compound & space group & system & theory & strong-absorption edge at α = 10 × 10⁴ cm⁻¹ [eV] & 589 nm reflectivity [%] & refractive index n (λ = 589 nm) & k at 589 nm & refractive index n (λ = 193 nm) & k at 193 nm \\
\hline
FrNa2LiCu2P2 & C2/m & - & HSE06 & 1.980 & 32.89 & 3.552 & 0.671 & 1.336 & 1.554 \\
C2 Cu2 N2 S1 Se1 & P3m1, #156 & - & r²SCAN & 3.337 & 17.30 & 2.424 & 0.001 & 1.630 & 0.712 \\
As1 S3 Y3 & Cm, #8 & on the lattice of In3AsS3 & GW (G0W0@r2SCAN) & 3.089 & 19.23 & 2.562 & 0.000 & 2.052 & 1.648 \\
Ge2 S3 Te1 & C2, #5 & +1% uniaxial strain along [010] & AM05 & 2.138 & 31.92 & 3.550 & 0.392 & 1.866 & 1.880 \\
Be1 Hg3 S4 & P4̄3m, #215 & at 0.5 GPa & DSH & 2.749 & 24.25 & 2.913 & 0.263 & 2.722 & 1.143 \\
orthorhombic CsPbBr₃ & Pnma, #62 & -1.6% uniaxial strain along [010] & HSE06 & 4.648 & 11.50 & 2.026 & 0.000 & 1.799 & 1.515 \\
Mg2PN3 & Cmc21 & +1.5% uniaxial strain along [001], other dimensions held & PBEsol & 4.876 & 13.71 & 2.176 & 0.000 & 2.551 & 0.943 \\
Hf1 O10 V2 W1 & P4, #75 & at 10 GPa & HSE06 & 4.624 & 15.22 & 2.279 & 0.000 & 2.182 & 1.305 \\